GaIn5Te3Se3 in No. 8 by vdW-DF-C09 -> electron effective mass 0.07 m_e
zinc thiogallate in No. 166 by revPBE+D3(BJ) -> electron effective mass 0.20 m_e
Pb6S5Se in No. 10 by BLYP (remark: doubtful) -> electron effective mass 0.17 m_e
ordered In0.5Ga0.5ScO3 in No. 8 by GGA-PBE -> electron effective mass 0.38 m_e
ordered GaS0.25Se0.75 in No. 8 by PBE+D3(BJ) -> electron effective mass 0.14 m_e
ordered Al0.75Ga0.25As in No. 215 by mBJ -> electron effective mass 0.19 m_e
ordered BeBr1.5Cl0.5 in No. 8 by LDA -> electron effective mass 0.30 m_e
ordered In0.6Ga0.4P in No. 119 by GGA-PBE -> electron effective mass 0.06 m_e
ordered In0.5AlGa0.5O3 in No. 146 by PBE+D3 -> electron effective mass 0.33 m_e
ordered SbOBr0.5I0.5 in No. 99, two-dimensional crystal, 2-layer stack by PBE+D3(BJ) -> electron effective mass 0.22 m_e
Sn2ZrS6 in No. 12 by LDA (remark: doubtful: the gap is so narrow that the bands may be inverted) -> electron effective mass 0.64 m_e
In2SeS in Cm, sheet, 1 layer by vdW-DF-cx -> electron effective mass 0.21 m_e